{"formula": "BeHgMgS3", "sg": "No. 156", "xc": "HSE06@PBE", "calculated smallest direct gap [eV]": 2.050}